Simulation summary

## CaEuFe4Si4 (space group Cmmm), -3% biaxial strain in the (010) plane
AM05+U results
calculated E<sub>g</sub>: 0.00 eV